1. Ru (space group Fm-3m), Cr substituting for Ru at an intrinsic stacking fault (ISF) on (111): PBEsol on r2SCAN geometries (remark: not checked against measurements; this method finds another magnetic state) E_seg at the site nearest the fault plane, negative for binding -0.192 eV, segregation energy to the near-fault site favored by r2SCAN, though not by this method, with negative values indicating binding 0.004 eV
2. amorphous ternary oxide containing gallium and zinc in a mole ratio of 2 to 1, O atom (neighbours Ga at 1.87 Å (which has 5 O), Ga at 1.92 Å (3 O), Zn at 1.93 Å (4 O); 3.07 Å from the defect) at an O vacancy (charge 0; the missing O was bonded to 3 Ga; nearest metals Ga at 1.6 Å, Ga at 1.7 Å, Ga at 2.4 Å, Ga at 2.8 Å and Zn at 3.1 Å), broadening width 1 eV, energies corrected to reproduce the experimental peak in ZnO: LAK with a full core hole on r2SCAN geometries (remark: such values missed their lab check; a learned potential made the glass; includes a lasting rearrangement of the glass) oxygen K-edge photoabsorption onset (defined by σ reaching 0.25 Mb) 531.89 eV, O K-edge XAS intensity-weighted average energy (IWAE, 528–548 eV) 538.75 eV, O K-edge NEXAFS peak position (1st of 3) 534.2 eV, O K-edge NEXAFS peak energy (2nd peak out of 3) 537.5 eV, O K-edge XANES peak position (peak 3 of 3) 540.7 eV
3. initially bare Rh(100), after adsorbing 3.5 Br per nm², 1.15 nm² cell: RPBE//r2SCAN+rVV10 (remark: r2SCAN+rVV10 missed its lab check on level shifts) E_vac − E_F 4.42 eV, change in work function from the unmodified surface -0.51 eV
4. diamond (C), Y_C, spin magnetic moments of 1 and 0 μB in charge states +2 and +1, respectively: r2SCAN (remark: may be a broken-symmetry spin state; the spin is unsure; one charge would lose its carrier to a band; such energies were too low in their lab check) E_em^vert (e⁻ capture, initial q = +2) 4.34 eV
5. excess bromine atom in a-Ta2N, average over simulation cells: r2SCAN (remark: not checked against measurements; a cell of the glass isn't fully settled; the settled glass's own saddles weren't calculated, which makes the barrier unsure; a most stable site has a host atom moved to another place, and a lower one may have been missed; an unconverged hop may be higher; a site's energy may be too low, if the glass itself settled; a learned potential made the glass) zero-point vibrational energy correction to the activation energy of diffusion 0.00 eV
6. o-HfO2 (space group Pca21), C_O, 4-fold Hf-coordinated O site, mean distance 2.18 Å, total magnetic moment 1 μB for q = +5 and 0 μB for q = +4: HSE06 (remark: it has rearranged away from the named sites; one charge is never the lowest (negative U); an unsure charge correction; a lower structure may be missing; such energies were too low in their lab check) E_em^vert (e⁻ capture, initial q = +5) 2.79 eV, vertical optical ionization energy, electron to the conduction band, initial charge state +4 6.02 eV, classical (Franck-Condon) emission energy for radiative hole capture at charge +4 0.07 eV, vertical photoionization energy for hole emission from charge state +5 3.29 eV
7. zinc-blende GaP, B_i: G₀W₀@r2SCAN + r2SCAN relaxation energies (remark: a charge may not be stable; a lower state may be missing; not converged with the cell's size; not checked against measurements) (3+/1+) level relative to the valence band maximum 0.09 eV
8. amorphous ternary oxide containing indium and gallium in a mole ratio of 3 to 1, O atom (bonded to 2 In and 1 Ga; 3.68 Å from the defect) at interstitial H (charge +1; as a hydroxyl; nearest metals In at 2.4 Å, In at 2.4 Å, In at 2.8 Å, In at 2.9 Å and In at 2.9 Å): LAK on r2SCAN geometries (remark: such values missed their lab check; a learned potential made the glass) ¹⁷O quadrupolar coupling constant C_Q 5.06 MHz
9. F-43m InP host with mercury incorporated at 3.12% of the indium lattice positions (6.1×10²⁰ cm⁻³), periodic impurity array (q = 0), undoped r2SCAN+rVV10 latt. params., w/o SOC: r2SCAN (remark: not checked against measurements) number of free holes contributed by each dopant atom 1
10. rutile TiO2, Os_Ti, spin magnetic moments of 0 and 1 μB in charge states +4 and +3, respectively: r2SCAN (remark: an unsure charge correction; depends on the cell's size; from an extrapolated curve; such barriers missed their lab check, and real ones can be far lower) electron capture barrier E_b (classical, CCD, initial charge state q = +4) 0.51 eV
11. Si–Si bond scission by NH2O⁻ in water for the silicon model cluster SiH(OH)2–SiH3, associative pathway, 3 additional explicit waters, etchant concentration 1 mol/L: PBE0-D3(BJ)/SMD//B3LYP-D4 (remark: this method missed its lab check) Gibbs energy of activation at 25 °C taken as the largest increase from the reactants or any preceding minimum 41.6 kJ/mol, lg(k/s⁻¹) per bond from Eyring theory at 25 °C and c(etchant) = 1 mol/L 5.5
12. amorphous ternary oxide containing gallium and zinc in a mole ratio of 1 to 5, H atom (neighbours Zn at 1.72 Å (which has 2 O), Zn at 1.80 Å (3 O); nearest O at 2.75 and 2.79 Å) at an O vacancy holding one H (charge -1; as H on metal; the missing O was bonded to 4 Zn; nearest metals Zn at 1.6 Å, Zn at 1.8 Å, Zn at 1.8 Å, Zn at 2.5 Å and Zn at 3.4 Å): LAK on r2SCAN geometries (remark: such values missed their lab check, which had only other elements; a learned potential made the glass; metals trap two of the electrons, and in HSE06 such forms are almost never as stable as charge +1) nuclear quadrupole coupling constant C_Q of ²H 0.064 MHz, quadrupole asymmetry parameter η 0.12